Relaxed structures from a DFT study of these cases:
- B on Si's site with added H near the interface of SiO2 on Si(001)
- B on Si's site near the interface of SiO2 on Si(001)

They can include metastable forms and reference structures, such as a clean host or a free molecule. Learned potentials proposed many of the starting structures, and made any amorphous part.

A periodic cell (BH7O86Si165, charge -1, net moment 1 μB), relaxed in r2SCAN:
259
Lattice="12.1738 0 0 0 12.1738 0 -0.3008 0.1299 29.8115" pbc="T T T"
O 0.957 8.354 -0.001
O 5.975 6.091 0.111
Si 9.352 11.271 0.124
O 3.813 1.416 0.209
Si 2.454 8.968 0.409
Si 2.265 0.945 0.548
O 10.409 10.108 0.486
Si 11.723 7.702 0.645
Si 7.107 10.592 0.646
Si 5.29 1.943 0.713
Si 11.909 3.929 0.741
Si 4.486 5.57 0.65
Si 7.461 6.638 0.691
Si 9.561 3.303 0.904
O 9.877 0.331 1.015
Si 2.324 11.007 1.685
Si 3.508 7.359 1.824
Si 6.106 0.103 1.948
Si 7.204 8.615 1.947
Si 10.905 9.459 1.936
Si 1.116 2.453 1.959
Si 8.413 4.983 2.049
Si 12.1 5.89 1.991
Si 4.821 3.755 2.085
Si 9.662 1.415 2.231
Si 5.31 8.036 3.236
Si 0.517 10.452 3.165
Si 4.16 11.587 3.172
Si 2.916 3.16 3.331
Si 1.762 6.66 3.271
Si 6.642 4.304 3.427
Si 10.248 5.574 3.398
Si 9.041 9.127 3.351
Si 7.806 0.71 3.45
Si 11.581 1.804 3.463
Si 1.128 8.585 4.533
Si 3.526 1.245 4.597
Si 5.971 6.21 4.633
Si 4.748 9.822 4.642
Si 10.874 3.699 4.712
Si 2.355 4.932 4.741
Si 8.452 10.996 4.705
Si 12.125 12.134 4.742
Si 7.208 2.5 4.808
Si 9.65 7.366 4.768
Si 5.33 1.85 6.037
Si 4.198 5.542 6.049
Si 7.78 6.764 6.044
Si 11.526 8.011 6.007
Si 2.925 9.171 5.985
Si 6.592 10.386 6.026
Si 1.752 0.644 6.066
Si 9.071 3.078 6.104
Si 0.518 4.308 6.077
Si 10.272 11.609 6.094
Si 5.988 0.038 7.394
Si 4.775 3.689 7.399
Si 8.381 4.929 7.375
Si -0.061 6.184 7.359
Si 3.552 7.36 7.392
Si 7.201 8.573 7.419
Si 10.879 9.777 7.429
Si 2.353 10.979 7.396
Si 9.714 1.284 7.48
Si 1.087 2.472 7.452
Si 10.17 5.781 8.56
Si 7.825 0.67 8.742
Si 2.954 3.084 8.751
Si 6.605 4.272 8.774
Si 1.744 6.71 8.769
Si 5.381 7.942 8.773
Si 9.035 9.18 8.779
Si 0.531 10.398 8.774
Si 4.174 11.581 8.759
Si 11.463 1.973 8.942
H 10.722 4.447 9.566
Si -0.064 0.058 10.129
Si 3.585 1.255 10.106
Si 7.32 2.491 10.138
Si 2.295 4.859 10.14
Si 5.963 6.087 10.137
Si 9.61 7.356 10.147
Si 1.116 8.54 10.1
Si 4.785 9.767 10.124
Si 8.436 11.03 10.107
B 11 3.424 10.319
Si 5.444 1.853 11.44
Si 9.276 3.091 11.384
Si 0.42 4.137 11.4
Si 2.948 9.122 11.448
Si 1.765 0.648 11.497
Si 4.131 5.468 11.514
Si 7.809 6.651 11.51
Si 11.48 7.892 11.468
Si 6.618 10.391 11.464
Si 10.275 11.611 11.47
Si 9.693 1.291 12.819
Si 4.815 3.623 12.848
Si -0.04 6.016 12.761
Si 7.193 8.531 12.784
Si 10.834 9.741 12.77
Si 2.341 10.945 12.776
Si 6.006 12.219 12.83
Si 1.191 2.473 12.894
Si 8.502 4.809 12.861
Si 3.531 7.325 12.852
Si 8.993 9.176 14.124
Si 0.503 10.305 14.092
Si 4.152 11.536 14.135
Si 7.845 0.732 14.158
Si 11.509 1.875 14.218
Si 6.617 4.203 14.241
Si 10.361 5.496 14.177
Si 1.722 6.651 14.217
Si 5.378 7.959 14.161
Si 3.059 2.988 14.285
Si 9.73 7.38 15.437
Si 8.376 11.049 15.438
Si -0.093 12.132 15.432
Si 6.004 6.137 15.469
Si 1.053 8.508 15.541
Si 3.595 1.081 15.635
Si 10.93 3.695 15.632
Si 2.512 4.869 15.592
Si 4.785 9.762 15.551
Si 7.163 2.379 15.739
Si 7.955 6.571 16.653
Si 10.286 11.414 16.728
Si 1.783 0.072 16.816
Si 2.834 9.32 16.806
Si 6.45 10.91 16.781
Si 8.899 3.538 16.888
Si 0.691 4.299 16.919
Si 11.261 8.441 16.884
Si 5.55 1.036 16.995
Si 4.326 5.549 16.997
O 8.3 5.047 17.151
O 10.739 9.933 17.268
O 2.321 10.783 17.325
O 0.425 5.752 17.613
H 4.807 4.329 17.713
H 10.037 0.121 17.901
O 7.848 7.602 17.919
O 1.288 0.725 18.23
O 1.042 3.316 18.184
O 3.073 8.393 18.156
O 6.896 10.146 18.184
O 9.237 3.086 18.434
O 11.367 7.824 18.398
Si 4.155 7.275 18.641
Si 11.725 6.324 18.84
Si 7.033 8.66 18.816
Si 1.594 2.072 19.048
O 10.381 5.454 18.99
O 5.54 8.062 18.976
Si 4.621 1.345 19.194
O 3.205 2.183 19.249
Si 9.675 4.137 19.594
O 4.348 12.021 19.808
O 3.721 6.696 20.125
O 5.628 2.139 20.195
O 0.421 6.307 20.184
O 7.838 8.8 20.212
O 8.41 4.633 20.445
O 0.795 1.971 20.458
O 10.764 3.408 20.506
H 2.143 11.012 20.577
O 6.076 5.717 20.803
Si 3.472 11.394 21.044
O 10.598 0.864 21.149
O 8.008 1.471 21.079
H 2.414 7.936 21.074
O 8.717 11.141 21.123
Si 11.545 2.191 21.189
Si 4.706 6.351 21.386
Si 6.557 2.03 21.512
Si 7.277 4.922 21.532
Si 8.126 9.691 21.529
Si 9.113 0.435 21.649
Si 0.548 6.926 21.664
O 4.213 10.102 21.679
O 1.742 8.008 21.76
O 6.735 3.515 22.131
O 11.339 7.65 22.063
O 3.35 0.354 22.201
O 5.06 7.699 22.196
O 4.005 5.241 22.326
O 6.728 9.815 22.322
O 9.206 9.031 22.515
O 5.867 1.072 22.636
O 0.779 5.661 22.649
Si 5.237 9.258 22.585
O 11.783 2.646 22.726
O 7.782 5.84 22.771
Si 4.34 1.135 23.204
O 3.905 2.685 23.172
O 9.975 4.575 23.205
Si 10.402 8.237 23.225
O 9.022 0.521 23.267
Si 3.88 4.232 23.585
Si 11.002 3.507 23.852
Si 8.96 5.652 23.866
O 9.747 7.039 24.108
Si 1.076 5.298 24.185
O 11.288 9.156 24.229
O 4.979 9.432 24.185
O 2.459 4.497 24.297
O 11.293 0.237 24.464
Si 9.84 0.93 24.591
O 4.246 0.452 24.678
O 10.088 2.519 24.744
O -0.09 4.313 24.745
O 5.047 4.515 24.68
O 1.135 6.662 25.033
O 1.694 12 24.959
O 4.803 7.057 25.124
O 8.394 5.116 25.272
Si 5.43 8.512 25.446
O 7.057 8.504 25.599
Si 0.219 12.164 25.609
Si 11.176 9.384 25.84
Si 3.085 12.282 25.756
O 9.058 0.447 25.895
Si 4.945 5.626 25.856
O 9.582 9.435 26.098
O -0.245 10.756 26.304
Si 1.116 7.38 26.48
O 2.256 8.529 26.492
O 0.315 1.326 26.563
O 11.86 8.139 26.637
Si 8.065 9.274 26.62
O 2.909 1.403 26.723
Si 7.75 5.087 26.749
O 6.281 5.759 26.744
O 3.308 11.011 26.723
O 3.674 5.262 26.764
O 7.447 10.762 26.812
O 4.812 8.978 26.873
O 7.452 3.566 27.191
Si 8.269 12.105 27.188
Si 3.317 9.485 27.253
Si 1.559 1.937 27.457
O 1.753 3.558 27.609
O 1.386 6.216 27.594
O 7.263 1.051 27.752
Si 2.48 5.015 27.817
O 8.728 5.892 27.763
O 8.158 8.481 28.021
Si 7.282 2.528 28.412
O 9.313 11.74 28.365
Si 8.73 7.168 28.803
O 3.008 9.393 28.839
O 1.273 1.223 28.883
H -0.167 4.294 29.141
O 5.891 2.623 29.25
H 6.024 10.51 29.209
O 3.167 5.163 29.275
O 10.261 7.446 29.326
O 8.562 2.808 29.351

A periodic cell (BH7O86Si165, charge -1, net moment 1 μB), relaxed in r2SCAN:
259
Lattice="12.1738 0 0 0 12.1738 0 -0.3008 0.1299 29.8115" pbc="T T T"
O 0.953 8.328 0
O 5.96 6.069 0.103
Si 9.342 11.25 0.121
O 3.795 1.384 0.212
Si 2.449 8.948 0.412
O 10.406 10.096 0.492
Si 2.245 0.919 0.552
Si 4.472 5.551 0.645
Si 11.715 7.679 0.641
Si 7.097 10.565 0.641
Si 5.274 1.917 0.704
Si 11.895 3.909 0.74
Si 7.447 6.617 0.681
Si 9.546 3.288 0.901
O 9.858 0.32 1.001
Si 2.305 10.976 1.697
Si 3.501 7.337 1.83
Si 6.091 0.077 1.936
Si 7.189 8.586 1.942
Si 10.894 9.43 1.937
Si 1.099 2.431 1.957
Si 8.399 4.967 2.044
Si 12.086 5.869 1.99
Si 4.804 3.733 2.074
Si 9.645 1.397 2.224
Si 5.307 8.006 3.247
Si 0.499 10.406 3.189
Si 4.149 11.563 3.168
Si 2.902 3.139 3.324
Si 1.748 6.638 3.269
Si 9.027 9.088 3.342
Si 7.789 0.685 3.438
Si 6.624 4.284 3.414
Si 10.234 5.551 3.398
Si 11.564 1.779 3.458
Si 3.509 1.225 4.59
Si 5.974 6.178 4.648
Si 1.1 8.531 4.573
Si 4.733 9.799 4.639
Si 10.858 3.674 4.706
Si 2.343 4.915 4.732
Si 8.428 10.959 4.676
Si 12.107 12.108 4.737
Si 7.183 2.478 4.787
Si 9.637 7.339 4.775
Si 5.313 1.833 6.028
Si 4.181 5.528 6.045
Si 2.911 9.156 5.989
Si 6.581 10.361 6.017
Si 1.735 0.632 6.06
Si 9.036 3.063 6.081
Si 0.504 4.306 6.064
Si 7.782 6.726 6.064
Si 11.5 7.939 6.064
Si 10.242 11.554 6.058
Si 9.656 1.228 7.407
Si 1.055 2.469 7.429
Si 4.749 3.675 7.387
Si 8.415 4.897 7.417
Si 3.549 7.352 7.39
Si 7.199 8.552 7.414
Si 10.868 9.753 7.429
Si 2.334 10.973 7.391
Si 5.968 12.188 7.38
Si 12.04 6.085 7.451
Si 7.807 0.622 8.728
Si 2.922 3.08 8.737
Si 11.349 2.019 8.83
Si 6.585 4.257 8.752
Si 10.246 5.321 8.829
Si 1.722 6.734 8.751
Si 5.383 7.932 8.773
Si 9.049 9.102 8.784
Si 0.504 10.439 8.774
Si 4.155 11.576 8.752
B 10.609 3.613 9.893
Si 12.058 0.14 10.101
Si 3.551 1.256 10.095
Si 7.237 2.45 10.111
Si 2.424 4.928 10.108
Si 6.017 6.094 10.134
Si 9.666 7.227 10.115
Si 1.118 8.575 10.095
Si 4.785 9.768 10.117
Si 8.443 10.979 10.095
H 11.626 3.93 10.649
Si 9.173 3.135 11.276
Si 5.392 1.848 11.439
Si 11.481 7.918 11.449
Si 2.952 9.144 11.447
Si 1.733 0.67 11.476
Si 4.201 5.508 11.524
Si 7.845 6.68 11.505
Si 6.615 10.397 11.46
Si 10.262 11.632 11.454
Si 0.828 4.351 11.666
Si 9.697 1.356 12.749
Si 6.005 0.059 12.822
Si 4.822 3.64 12.848
Si 8.5 4.824 12.842
Si 7.201 8.549 12.782
Si 10.841 9.767 12.757
Si 2.342 10.974 12.767
Si 1.245 2.467 12.944
Si -0.001 6.143 12.853
Si 3.544 7.355 12.859
Si 7.86 0.779 14.119
Si 9.004 9.202 14.112
Si 0.51 10.327 14.084
Si 4.155 11.563 14.137
Si 11.503 1.906 14.194
Si 6.628 4.219 14.239
Si 10.364 5.504 14.171
Si 5.391 7.985 14.167
Si 3.096 3.009 14.319
Si 1.762 6.725 14.283
Si 9.739 7.403 15.427
Si 8.395 11.092 15.403
Si -0.079 12.16 15.41
Si 6.013 6.156 15.467
Si 10.95 3.713 15.631
Si 2.53 4.9 15.614
Si 1.075 8.578 15.584
Si 4.795 9.791 15.557
Si 3.632 1.107 15.655
Si 7.18 2.397 15.735
Si 7.969 6.587 16.647
Si 10.295 11.45 16.707
Si 1.796 0.12 16.809
Si 2.852 9.383 16.839
Si 6.48 10.933 16.767
Si 8.918 3.554 16.881
Si 0.704 4.331 16.932
Si 11.261 8.476 16.887
Si 5.583 1.046 17.009
Si 4.344 5.583 17.011
O 8.321 5.064 17.14
O 10.723 9.965 17.259
O 2.356 10.852 17.36
O 0.401 5.79 17.598
H 4.827 4.372 17.742
H 10.044 0.165 17.875
O 7.859 7.603 17.923
O 1.25 0.788 18.197
O 1.061 3.38 18.22
O 3.088 8.442 18.18
O 6.94 10.156 18.159
O 9.257 3.105 18.428
O 11.349 7.857 18.402
Si 4.169 7.315 18.649
Si 11.717 6.357 18.839
Si 7.055 8.677 18.811
O 10.379 5.481 19.007
O 5.555 8.098 18.982
Si 1.593 2.103 19.05
Si 4.63 1.348 19.199
O 3.207 2.175 19.244
Si 9.682 4.153 19.596
O 4.365 12.022 19.815
O 3.73 6.722 20.126
O 5.621 2.152 20.208
O 0.432 6.339 20.172
O 7.855 8.816 20.209
O 8.407 4.631 20.442
O 0.799 1.985 20.462
O 10.771 3.426 20.51
H 2.153 11.016 20.565
O 6.075 5.718 20.799
Si 3.48 11.393 21.043
O 10.596 0.879 21.144
O 8.002 1.472 21.077
H 2.411 7.968 21.091
O 8.729 11.147 21.134
Si 11.546 2.203 21.19
Si 4.709 6.357 21.385
Si 6.556 2.035 21.519
Si 7.276 4.925 21.53
Si 8.13 9.699 21.533
Si 9.114 0.447 21.651
Si 0.547 6.937 21.662
O 4.209 10.095 21.679
O 1.741 8.018 21.781
O 6.739 3.52 22.138
O 11.331 7.655 22.055
O 3.354 0.348 22.203
O 5.071 7.697 22.204
O 4.001 5.242 22.316
O 6.726 9.824 22.316
O 9.197 9.029 22.527
O 5.868 1.077 22.644
O 0.769 5.665 22.638
Si 5.24 9.258 22.587
O 11.781 2.647 22.731
O 7.783 5.847 22.766
Si 4.338 1.135 23.207
O 3.899 2.684 23.166
O 9.963 4.563 23.208
Si 10.398 8.232 23.225
O 9.022 0.541 23.267
Si 3.874 4.233 23.575
Si 10.999 3.506 23.859
Si 8.954 5.647 23.865
O 9.752 7.029 24.107
Si 1.071 5.304 24.175
O 11.288 9.149 24.229
O 4.982 9.43 24.187
O 2.452 4.498 24.283
O 11.29 0.228 24.462
Si 9.842 0.93 24.595
O 4.24 0.454 24.682
O -0.095 4.324 24.743
O 5.039 4.514 24.671
O 10.098 2.517 24.761
O 1.137 6.669 25.021
O 1.69 11.989 24.962
O 4.787 7.052 25.127
O 8.379 5.111 25.268
Si 5.424 8.504 25.447
O 7.051 8.486 25.599
Si 0.214 12.153 25.608
Si 11.171 9.374 25.839
Si 3.081 12.274 25.759
O 9.057 0.438 25.895
Si 4.933 5.619 25.853
O 9.577 9.421 26.094
O -0.252 10.747 26.305
Si 1.112 7.373 26.475
O 2.253 8.521 26.498
O 0.307 1.314 26.563
O 11.856 8.129 26.635
Si 8.06 9.26 26.617
O 2.901 1.391 26.731
Si 7.736 5.074 26.745
O 6.268 5.749 26.742
O 3.305 11.002 26.725
O 3.663 5.243 26.759
O 7.441 10.749 26.801
O 4.809 8.971 26.876
O 7.435 3.553 27.184
Si 8.264 12.09 27.183
Si 3.314 9.476 27.258
Si 1.549 1.921 27.462
O 1.74 3.543 27.612
O 1.374 6.201 27.581
O 7.258 1.036 27.747
Si 2.467 5.001 27.81
O 8.716 5.877 27.759
O 8.153 8.469 28.019
Si 7.267 2.514 28.405
O 9.303 11.714 28.361
Si 8.721 7.152 28.799
O 3.004 9.382 28.844
O 1.258 1.202 28.885
H -0.18 4.275 29.14
O 5.871 2.599 29.238
H 6.019 10.476 29.202
O 8.543 2.8 29.346
O 3.15 5.155 29.27
O 10.252 7.429 29.321

A periodic cell (BH7O86Si165), relaxed in r2SCAN:
259
Lattice="12.1738 0 0 0 12.1738 0 -0.3008 0.1299 29.8115" pbc="T T T"
O 0.982 8.315 0.008
O 5.983 6.061 0.107
Si 9.37 11.243 0.114
O 3.822 1.378 0.223
Si 2.476 8.941 0.41
Si 2.27 0.914 0.546
O 10.431 10.085 0.484
Si 4.493 5.546 0.642
Si 11.739 7.667 0.635
Si 7.127 10.557 0.636
Si 5.3 1.915 0.707
Si 11.917 3.901 0.737
Si 7.471 6.609 0.675
Si 9.569 3.278 0.897
O 9.884 0.299 1.017
Si 2.332 10.97 1.69
Si 3.533 7.332 1.836
Si 6.127 0.073 1.93
Si 7.214 8.578 1.938
Si 10.917 9.419 1.926
Si 1.124 2.426 1.955
Si 8.423 4.958 2.041
Si 12.111 5.86 1.99
Si 4.829 3.731 2.078
Si 9.669 1.389 2.223
Si 4.188 11.547 3.149
Si 0.524 10.393 3.175
Si 2.925 3.135 3.324
Si 1.774 6.632 3.267
Si 5.345 7.995 3.259
Si 9.051 9.075 3.335
Si 7.814 0.685 3.445
Si 6.652 4.278 3.419
Si 10.256 5.547 3.394
Si 11.589 1.774 3.454
Si 3.564 1.211 4.559
Si 1.124 8.525 4.569
Si 4.762 9.795 4.638
Si 10.884 3.67 4.701
Si 2.371 4.913 4.736
Si 6.017 6.165 4.67
Si 8.442 10.945 4.666
Si -0.041 12.096 4.719
Si 7.213 2.479 4.802
Si 9.658 7.33 4.774
Si 1.798 0.583 6.005
Si 5.337 1.832 6.033
Si 2.938 9.144 5.98
Si 6.603 10.36 6.023
Si 10.27 11.521 6.034
Si 9.072 3.084 6.093
Si 0.517 4.314 6.059
Si 4.21 5.524 6.051
Si 7.831 6.711 6.099
Si 11.521 7.928 6.055
Si 1.194 2.455 7.337
Si 9.637 1.196 7.365
Si 4.78 3.675 7.396
Si 3.57 7.347 7.39
Si 7.21 8.549 7.421
Si 10.879 9.735 7.427
Si 2.37 10.955 7.388
Si 5.995 12.192 7.389
Si 8.478 4.893 7.486
Si 12.07 6.094 7.463
Si 11.567 1.652 8.6
Si 7.823 0.641 8.758
Si 2.962 3.086 8.762
Si 6.605 4.269 8.768
Si 1.754 6.716 8.754
Si 5.389 7.935 8.779
Si 9.045 9.13 8.784
Si 0.54 10.369 8.755
Si 4.18 11.573 8.757
Si 10.309 5.405 8.921
H 11.103 2.913 9.5
Si 3.589 1.254 10.099
Si 7.303 2.494 10.136
Si 2.296 4.884 10.134
Si 5.965 6.085 10.145
Si 1.119 8.534 10.106
Si 4.786 9.765 10.126
Si 8.441 10.991 10.109
Si 9.63 7.29 10.154
Si -0.049 12.183 10.153
B 10.81 3.946 10.305
Si 5.431 1.868 11.445
Si 9.209 3.21 11.393
Si 0.379 4.278 11.385
Si 1.765 0.688 11.494
Si 4.126 5.487 11.52
Si 7.795 6.688 11.523
Si 11.462 7.941 11.474
Si 2.942 9.145 11.45
Si 6.609 10.406 11.472
Si 10.248 11.648 11.472
Si 5.999 0.067 12.831
Si 9.69 1.367 12.787
Si 1.135 2.535 12.85
Si 4.801 3.647 12.85
Si -0.051 6.103 12.804
Si 7.179 8.56 12.8
Si 10.827 9.787 12.78
Si 2.33 10.974 12.775
Si 8.453 4.873 12.912
Si 3.522 7.351 12.859
Si 7.843 0.784 14.139
Si 8.984 9.214 14.129
Si 0.496 10.34 14.099
Si 4.14 11.566 14.134
Si 11.492 1.914 14.212
Si 10.346 5.535 14.197
Si 1.722 6.698 14.246
Si 5.364 7.987 14.172
Si 3.02 3.029 14.258
Si 6.58 4.234 14.272
Si 8.371 11.099 15.426
Si -0.106 12.17 15.425
Si 5.978 6.171 15.491
Si 9.714 7.421 15.451
Si 3.571 1.12 15.617
Si 10.92 3.727 15.638
Si 2.5 4.899 15.599
Si 1.042 8.552 15.559
Si 4.768 9.794 15.555
Si 7.15 2.407 15.745
Si 7.939 6.603 16.662
Si 10.274 11.455 16.728
Si 1.768 0.116 16.811
Si 2.822 9.363 16.822
Si 6.439 10.946 16.769
Si 8.889 3.566 16.893
Si 0.68 4.334 16.93
Si 11.246 8.48 16.899
Si 5.527 1.067 16.988
Si 4.304 5.581 17.016
O 8.291 5.077 17.143
O 10.726 9.975 17.27
O 2.313 10.832 17.326
O 0.404 5.795 17.6
H 4.79 4.358 17.724
H 10.026 0.17 17.895
O 7.836 7.63 17.927
O 1.263 0.777 18.212
O 1.04 3.365 18.199
O 3.055 8.431 18.167
O 6.896 10.176 18.163
O 9.235 3.114 18.433
O 11.35 7.858 18.408
Si 4.138 7.314 18.655
Si 11.716 6.356 18.845
Si 7.021 8.696 18.817
O 10.377 5.479 18.992
O 5.524 8.105 18.964
Si 1.585 2.108 19.053
Si 4.608 1.358 19.199
O 3.197 2.203 19.244
Si 9.673 4.16 19.601
O 4.333 12.031 19.8
O 3.714 6.727 20.136
O 5.627 2.145 20.187
O 0.429 6.332 20.177
O 7.82 8.835 20.211
O 8.402 4.651 20.442
O 0.791 1.994 20.461
O 10.764 3.429 20.506
H 2.141 11.009 20.579
O 6.068 5.734 20.796
Si 3.468 11.399 21.046
O 10.593 0.883 21.141
O 8.006 1.487 21.077
H 2.408 7.972 21.101
O 8.716 11.158 21.131
Si 11.539 2.208 21.192
Si 4.702 6.367 21.392
Si 6.553 2.039 21.509
Si 7.266 4.935 21.528
Si 8.122 9.711 21.538
Si 9.111 0.454 21.651
Si 0.544 6.937 21.667
O 4.218 10.113 21.682
O 1.725 8.032 21.777
O 6.722 3.528 22.122
O 11.323 7.642 22.058
O 3.346 0.362 22.198
O 5.063 7.711 22.203
O 4.002 5.251 22.326
O 6.729 9.83 22.338
O 9.203 9.037 22.511
O 5.864 1.078 22.629
O 0.782 5.667 22.641
Si 5.238 9.269 22.595
O 11.776 2.655 22.73
O 7.772 5.848 22.77
Si 4.338 1.14 23.203
O 3.903 2.69 23.166
O 9.965 4.575 23.205
Si 10.394 8.235 23.223
O 9.025 0.545 23.268
Si 3.878 4.236 23.581
Si 10.997 3.515 23.859
Si 8.951 5.654 23.862
O 9.735 7.041 24.108
Si 1.078 5.304 24.179
O 11.29 9.148 24.225
O 4.978 9.432 24.196
O 2.458 4.497 24.294
O 11.295 0.239 24.464
Si 9.845 0.938 24.594
O 4.246 0.452 24.675
O -0.094 4.328 24.744
O 5.046 4.513 24.677
O 10.095 2.525 24.761
O 1.146 6.668 25.027
O 1.697 11.994 24.961
O 4.803 7.051 25.133
O 8.384 5.109 25.266
Si 5.434 8.505 25.45
O 7.061 8.489 25.602
Si 0.221 12.157 25.607
Si 11.181 9.376 25.835
Si 3.089 12.275 25.755
O 9.06 0.442 25.895
Si 4.945 5.618 25.858
O 9.588 9.424 26.097
O -0.243 10.749 26.301
Si 1.121 7.373 26.478
O 2.263 8.521 26.506
O 0.317 1.315 26.569
O 11.865 8.132 26.637
Si 8.072 9.258 26.618
O 2.914 1.392 26.728
Si 7.747 5.069 26.743
O 3.313 11.004 26.725
O 3.676 5.248 26.768
O 6.279 5.742 26.752
O 7.455 10.745 26.818
O 4.822 8.973 26.881
O 7.456 3.547 27.187
Si 8.278 12.089 27.184
Si 3.327 9.478 27.256
Si 1.562 1.923 27.458
O 1.753 3.544 27.62
O 1.384 6.203 27.59
O 7.27 1.028 27.762
Si 2.478 5.003 27.813
O 8.734 5.867 27.759
O 8.172 8.463 28.021
Si 7.286 2.51 28.406
O 9.326 11.722 28.361
Si 8.743 7.144 28.79
O 3.026 9.381 28.847
O 1.281 1.203 28.887
H -0.154 4.27 29.14
O 5.895 2.606 29.249
H 6.036 10.472 29.206
O 8.565 2.789 29.35
O 3.162 5.153 29.278
O 10.274 7.414 29.322
